DFT results

rhombohedral Co3RuSi4 (No. 146), +3% (10-10) biaxial strain | DFT (PBE) | N(E) within ~0.2 eV of EF 0.479 states/eV per atom | spin polarisation of the electronic states near the Fermi level -54.93 % | largest atomic spin magnetic moment 0.343 μ_B
orthorhombic MoW (No. 38), [010] axis strained uniaxially by +0.75% | DFT-LDA | N(E) within ~0.2 eV of EF 0.539 states/eV per atom
rhombohedral MoN2Zr (No. 166) | SCAN | N(E) within ~0.2 eV of EF 0.493 states/eV per atom | average band velocity magnitude at EF 4.963 10⁵ m/s
CuBiOTe (P4/nmm), -1% biaxial strain in the (001) plane | MS2 (remark: doubtful) | N(E) within ~0.2 eV of EF 0.081 states/eV per atom
Ga2NP (P-6m2), on the lattice of Al2NP | RPBE (remark: doubtful) | N(E) within ~0.2 eV of EF 0.060 states/eV per atom
cubic AlCdCuSc (No. 216), at the lattice parameters of ScAuCdAl | DFT-LDA | N(E) within ~0.2 eV of EF 0.385 states/eV per atom | average band velocity magnitude at EF 6.240 10⁵ m/s
HfVS4, sheet | DFT (PBEsol) | N(E) within ~0.2 eV of EF 0.466 states/eV per atom | spin polarisation of the electronic states near the Fermi level 77.30 % | largest atomic spin magnetic moment 0.976 μ_B
rhombohedral COV2 (No. 166), -3% (0001) biaxial strain | DFT (PBE) | N(E) within ~0.2 eV of EF 0.570 states/eV per atom | average band velocity magnitude at EF 3.813 10⁵ m/s | ΔE vs. the undeformed cell 26.38 meV per atom | mean in-plane stress σ∥ (positive = tensile) -15.46 GPa